DFT results

[PBEsol] FePTe3, neutral P antisite on the Te site (PTe) in a sheet, supercell size: 30 atoms, reference: pure elements (remark: doubtful: it includes the strain energy of another functional's geometry): energy of formation = -0.34 eV
[r2SCAN] monoclinic iridium palladium nickel silicide Ir2PdNiSi4 (Pm) (remark: doubtful: it includes the strain energy of another functional's geometry): E_form = -0.62 eV/atom
[PBE] (311)-oriented fcc Cu surface, film 7.5 angstroms in thickness: near-Fermi-level density of states (DOS, window half-width ≈ 0.2 eV) = 0.294 states/eV per atom
[PBEsol+D3(BJ)] trigonal Ga2SeS (P-3m1), sheet, 2 layers thick: calculated Eg (direct) = 1.980 eV
[PBEsol] (110)-oriented tetragonal lanthanum platinum silicide LaPt2Si2 surface (P4/nmm), film 6.4 angstroms in thickness: near-Fermi-level density of states (DOS, window half-width ≈ 0.2 eV) = 0.670 states/eV per atom
[LDA] (110)-oriented tetragonal CsTlClI surface (P4mm), film 6.8 angstroms in thickness: electron affinity (EA) = 1.96 eV
[HSE06@PBE] (10-10)-oriented wurtzite GaP surface, film 10.1 angstroms in thickness: ionization potential = 5.69 eV; vs experiment: GaP (F-43m): ionisation energy = 6 eV (approximate)
[PBEsol] orthorhombic magnesium zinc oxide Mg2ZnO3 (Immm), neutral Zn monovacancy (VZn), +1.5% biaxial strain in the (001) plane (cubic {110}), 30-atom supercell: net spin magnetisation per cell = 1.985 Bohr magnetons, largest atomic spin magnetic moment = 0.155 Bohr magnetons
[PBEsol] (001)-oriented pyrite-type PtBi2 surface, film 10.1 angstroms in thickness: E_surf = 0.61 J/m2
[PBEsol] (010)-oriented orthorhombic SnSi2Ge3 surface (Imm2), H-passivated thin film, t = 18.2 Å: calculated Eg (direct) = 0.432 eV
[PBEsol] (110)-oriented ZrNiSn half-Heusler surface, film 4.3 angstroms in thickness: E_surf = 1.89 J/m2
[PET-OMAD-S (machine-learned potential)] (100)-oriented tetragonal niobium tungsten oxide NbWO4 surface (I-4m2), film 4.0 angstroms in thickness: E_surf = 1.05 J/m2
[HSEsol] PbF2 (P212121), (001) surface, 12.1 Å film: calculated E_gap = 5.42 eV; vs experiment: bulk PbF2 (phase not stated): band gap = 5.8 eV (300 K)
[PBEsol] LaY3O6 (Cm), (010) surface, 3.7 Å film: ionization potential = 4.67 eV
[PBEsol] (001)-oriented cubic chromium silicide CrSi surface (P2_13), film 9.1 angstroms in thickness (remark: doubtful): E_surf = 2.53 J/m2
[MS2] (11-20)-oriented hexagonal Cu-Sn-Bi compound Cu2SnBi surface (P-6m2), film 6.4 angstroms in thickness (remark: doubtful: it includes the strain energy of another functional's geometry): E_surf = 0.88 J/m2